Task: estimate the GGA-PBEsol result for rhombohedral PdNiF6 [R-3].
Answer: computed E_gap 0.70 eV

Task: estimate the r²SCAN result for the (001) surface plane of cubic Mn4GeS8 [F-43m] (4.6-Å-thick slab).
Answer: computed E_gap 0.00 eV

Task: estimate the HSE12s result for the (110) surface plane of tetragonal TiNi4 [I4/m] (7.9-Å-thick slab).
Answer: computed E_gap 0.00 eV

Task: estimate the GGA-PBEsol result for the (110) surface plane of tetragonal YTi2Ru3 [P4/mmm] (4.4-Å-thick slab).
Answer: computed E_gap 0.00 eV

Task: estimate the LDA result for the (001) surface plane of monoclinic MoGe2O6 [C2/c] (10.6-Å-thick slab) (remark: doubtful: the run may have ended in a false, metastable or unconverged electronic or spin state).
Answer: computed E_gap 0.00 eV

Task: estimate the HSE12s result for the (10-10) surface plane of rhombohedral BaPdGe2 [R-3m] (12.4-Å-thick slab).
Answer: computed E_gap 0.00 eV

Q: What does HSE give for the (010) surface plane of orthorhombic ordered In0.6Ga0.4P [Imm2] (10.1-Å-thick slab)?
A: The computed E_gap is 1.76 eV.

Q: What does HSE give for the (11-20) surface plane of hexagonal MnCuGa [P-6m2] (4.1-Å-thick slab)?
A: The computed E_gap is 0.00 eV.